formula & case & theory & remark & result \\
\hline
change from octahedral [GaF$_{3}$(H$_{2}$O)$_{3}$] (S = 0) to trigonal bipyramidal [GaF$_{3}$(H$_{2}$O)$_{2}$] (S = 0) in aqueous medium & balanced by liquid water & PBE0-D3(BJ)/SMD//B3LYP-D4 with no outer waters & not checked against measurements & standard Gibbs energy change at 25 °C 2.8 kJ/mol \\
interstitial H in a non-crystalline In-Ga-Zn mixed oxide (In:Ga:Zn = 4:2:3 by moles of metal) & 168-atom sample no. 6 & r²SCAN & a learned potential made the glass; not checked against measurements; the RPA puts such levels lower in energy & depth of the (+1/-1) level below the conduction band edge with each charge state at its most stable site and only the hydride counted at -1 -1.14 eV; E$_{c}$ − E(+1/-1), lowest-energy site for each charge state -0.92 eV \\
bare Ru(0001) & bis(ethylcyclopentadienyl)ruthenium adsorbed on a full inhibitor layer of isopropanol (bound by iPrOH → C3H7O* + ½ H2; 3.8 per nm²), less one molecule per cell,, 1.57 nm² cell & transition-state theory on rev-vdW-DF2//r2SCAN+rVV10 & not checked against measurements; with estimated vibrations & activation energy for molecular desorption from the Arrhenius equation at 250 °C 0.75 eV; log10 of the rate coefficient for molecular desorption in s⁻¹ at 150 °C 9.5; log10 of the rate coefficient for molecular desorption in s⁻¹ at 250 °C 11.3; log10 of the rate coefficient for molecular desorption in s⁻¹ at 350 °C 12.4 \\
wurtzite GaN alloyed with Li and Si at 8.33% and 16.7% of the cation sites, respectively & stress-free, one quasi-random Ga36Si8Li4N48 cell & r2SCAN+rVV10 & - & Ga effective coordination number 3.9; average bond length l$_{av}$ of Ga 1.934 Å; Si effective coordination number 3.9; average bond length l$_{av}$ of Si 1.770 Å; Li effective coordination number 3.8; average bond length l$_{av}$ of Li 1.992 Å \\
O-covered Mo(110) (0.50 ML, threefold sites, 2×1) & C atom (bonded to H and 2 C, and to Mo of the surface) of intact adsorbed (benzene)(1,3-cyclohexadiene)ruthenium, coverage 0.89 per nm² & PBEsol ΔSCF on r2SCAN+rVV10 geometries & not checked against measurements; partly dissociated, with a bond stretched by over 18%; at best metastable, as a reacted form is lower & core-level C 1s binding-energy shift (relative to C bonded to H, 2 C and Ru in gaseous Ru(C6H6)(chd), 1.41, 1.42 and 2.24 Å from its heavy neighbours, after adding the adsorbate-free surface's work function) -1.14 eV \\
[La(C$_{2}$H$_{6}$O$_{7}$P$_{2}$)(H$_{2}$O)$_{6}$]+ in water & square antiprismatic, singlet, ligand bound by 2 phosphoryl O, protonated at alcohol O and phosphoryl O ×2; ligand, in any protonation state: 1-hydroxyethane-1,1-diphosphonate & ωB97M-V/SMD//B3LYP-D4 with no outer waters & - & net atomic charge of lanthanum from intrinsic atomic orbitals 1.70 e; intrinsic atomic orbital charge on the 1-hydroxyethane-1,1-diphosphonate ligand -1.40 e; IAO charge per coordinated H2O (avg.) 0.12 e; q$_{IAO}$(most positive H) 0.432 e \\
gallium arsenide & vanadium atom occupying a gallium lattice site, neutral, 2 unpaired electrons & r2SCAN + T-matrix and Boltzmann transport & this method missed its lab check; leaves out scattering by the defect's spin or reorientation & lattice thermal conductivity at 300 K for a defect concentration of 1 × 10¹⁷ cm⁻³ 42.6 W/(m K); κ$_{L}$ at 300 K with 1 × 10¹⁸ defects/cm³ 42.4 W/(m K); phonon thermal conductivity at 300 K and a defect density of 1 × 10¹⁹ cm⁻³ 41.3 W/(m K); phonon thermal conductivity at 300 K and a defect density of 1 × 10²⁰ cm⁻³ 33.8 W/(m K); lattice thermal conductivity (LTC) with 1 × 10^21 defects/cm^3 at T = 300 K 17.3 W/(m K) \\
gas-phase dissociation TiPhCl3 → TiPhCl2 + Cl & - & r2SCAN-D4//ωB97X-D3(BJ) & not checked against measurements & BDE(0 K) 4.45 eV \\
elementary step Al(CH$_{3}$)F$_{2}$* → AlF$_{2}$* + CH$_{3}$* on NiAl(110) with mixed Al/Ni termination & - & rev-vdW-DF2 & - & d$_{TS}$(Al-C), breaking bond 2.79 Å; magnitude of the TS imaginary frequency with the slab atoms held fixed 104 1/cm; transition-state net Bader charge of the adsorbate -0.36 e; zero-point energy contribution to the forward activation barrier -0.03 eV \\
bare copper(111) & tricarbonyl(trimethylenemethane)ruthenium adsorbed on a full inhibitor layer of iodoethane (bound by EtI → C2H5* + I*; 2.7 per nm²), less one molecule per cell,, 1.48 nm² cell & r2SCAN+rVV10 & - & nearest-neighbor distance from the molecule's C to surface Cu 3.01 Å; Ru height of the precursor above the pristine layer's top heavy atom 2.1 Å; net Bader charge of the adsorbed molecule -0.04 e \\
gas-phase ion-pair formation e⁻ + GeCpCl3 → GeCl3⁻ + Cp⁺ + e⁻ & - & ωB97M-V//ωB97X-D3(BJ) & not checked against measurements & thermochemical reaction threshold ΔE(0 K) 6.98 eV \\
amorphous SiO$_{2}$ film with W(110) top and bottom electrodes and 1.8 × 10¹⁴ cm⁻² of extra oxygen & Si atom (bonded to 2 O at 1.62 to 1.76 Å and 2 W at 2.36 to 2.85 Å; 1.9 Å into the amorphous SiO2 from the electrode's outer plane) in a stack & PBEsol ΔSCF on r2SCAN geometries & atoms' shifts narrowly missed their lab check; one small model of the interface; the stack has a lower, rebuilt form; the oxide's binding energies are probably too high & Si 2p core-electron binding energy (CEBE) from the Fermi level, with one-line calibration to experiment 100.82 eV \\